Simulation summary

Q: What does r2SCAN meta-GGA give for TaCl4 (space group C2/m)?
A: The calculated bandgap energy is 1.45 eV.

Task: estimate the r²SCAN+rVV10 result for monoclinic Bi2SrO4 (space group No. 12).
Answer: calculated bandgap energy 3.07 eV

Q: What does r2SCAN meta-GGA give for imiterite HgAg2S2?
A: The calculated bandgap energy is 0.88 eV.

Task: estimate the HSE06 hybrid DFT result for orthorhombic Ba3Ge4C2 (space group No. 72).
Answer: calculated bandgap energy 0.70 eV

Task: estimate the r2SCAN meta-GGA result for trigonal RhCs2AsH6 (space group No. 164).
Answer: calculated bandgap energy 0.87 eV

Q: What does r2SCAN meta-GGA give for monoclinic CuLi4TeO6 (space group No. 12)?
A: The calculated bandgap energy is 1.84 eV.

Task: estimate the HSEsol result for cubic BiLiSe2 (space group No. 227).
Answer: calculated bandgap energy 2.03 eV

When TlI (Cmcm) is measured, the band gap is 2.79 eV.
Task: estimate the HSE06 hybrid DFT result for hexagonal thallium iodide (space group No. 194).
Answer: calculated bandgap energy 2.52 eV

Q: What does HSE06 hybrid DFT give for triclinic PtSeI (space group No. 2)?
A: The calculated bandgap energy is 0.18 eV.

When Gd2S3 (phase not stated) is measured, the band gap is 2.55 eV.
Q: What does r²SCAN+rVV10 give for Gd2S3 (space group I-42d)?
A: The calculated bandgap energy is 2.02 eV.

Task: estimate the r²SCAN+U result for orthorhombic VMnSiO4 (space group No. 74).
Answer: calculated bandgap energy 2.62 eV

Q: What does HSE06+D3 give for orthorhombic SrGeOTeS (space group No. 19)?
A: The calculated bandgap energy is 2.97 eV.